{"formula": "luzonite AlGa3As4", "sg": "P-43m", "xc": "PBEsol", "longitudinal speed of sound in a polycrystal [km/s]": 5.075, "transverse speed of sound in a polycrystal [km/s]": 2.926, "elastic Debye temperature [K]": 341.4}
{"formula": "LuTiH₄", "sg": "P4/mmm, #123", "xc": "PBEsol", "longitudinal speed of sound in a polycrystal [km/s]": 5.173, "transverse speed of sound in a polycrystal [km/s]": 2.833, "elastic Debye temperature [K]": 461.4}
{"formula": "α′-Ag3In", "sg": "Pm-3m", "xc": "PET-OMAD-S (machine-learned potential)", "longitudinal speed of sound in a polycrystal [km/s]": 3.448, "transverse speed of sound in a polycrystal [km/s]": 1.431, "elastic Debye temperature [K]": 184.8}
{"formula": "TaGa3", "sg": "I4/mmm", "case": "on the lattice of TaAl3", "xc": "PBEsol", "longitudinal speed of sound in a polycrystal [km/s]": 4.843, "transverse speed of sound in a polycrystal [km/s]": 2.829, "elastic Debye temperature [K]": 374.0}
{"formula": "In4Sb3As", "sg": "P-43m", "xc": "PBEsol", "longitudinal speed of sound in a polycrystal [km/s]": 3.578, "transverse speed of sound in a polycrystal [km/s]": 1.895, "elastic Debye temperature [K]": 196.6}
{"formula": "antifluorite Mg₂Ge", "xc": "PBEsol", "longitudinal speed of sound in a polycrystal [km/s]": 5.923, "transverse speed of sound in a polycrystal [km/s]": 3.699, "elastic Debye temperature [K]": 436.5, "experimental value": "Debye temperature 363 K (300 K)"}
{"formula": "half-Heusler ScNiSb", "xc": "PBEsol", "longitudinal speed of sound in a polycrystal [km/s]": 5.579, "transverse speed of sound in a polycrystal [km/s]": 3.268, "elastic Debye temperature [K]": 409.2}
{"formula": "CsAu", "sg": "Pm-3m, #221", "case": "biaxially strained by -1% in the (001) plane", "xc": "PBEsol", "longitudinal speed of sound in a polycrystal [km/s]": 1.885, "transverse speed of sound in a polycrystal [km/s]": 1.045, "elastic Debye temperature [K]": 105.6, "experimental value": "unstrained CsAu (CsCl type, Pm-3m): Debye temperature 72 K (from Moessbauer data, at 1 bar, Au-197 Moessbauer)"}
{"formula": "rocksalt SnSe", "xc": "PBE", "longitudinal speed of sound in a polycrystal [km/s]": 3.858, "transverse speed of sound in a polycrystal [km/s]": 2.218, "elastic Debye temperature [K]": 242.3, "experimental value": "SnSe (Pnma): transverse speed of sound 1250 m/s (ultrasonic pulse echo); SnSe (orthorhombic distorted rock salt, Pnma): Debye temperature 188 K (300 K); SnSe (α, Pnma): longitudinal speed of sound 2717 m/s"}
{"formula": "InGaBN₃", "sg": "Imm2, #44", "xc": "PBEsol", "longitudinal speed of sound in a polycrystal [km/s]": 7.355, "transverse speed of sound in a polycrystal [km/s]": 4.005, "elastic Debye temperature [K]": 608.8}
{"formula": "BaCl2", "sg": "Fm-3m", "case": "on the lattice of SrCl2", "xc": "PET-OMAD-S+D3(BJ) (machine-learned potential)", "longitudinal speed of sound in a polycrystal [km/s]": 4.173, "transverse speed of sound in a polycrystal [km/s]": 1.378, "elastic Debye temperature [K]": 156.6}
{"formula": "Sc₃PtAu₂", "sg": "P-3m1, #164", "xc": "LDA", "longitudinal speed of sound in a polycrystal [km/s]": 4.150, "transverse speed of sound in a polycrystal [km/s]": 1.909, "elastic Debye temperature [K]": 245.5}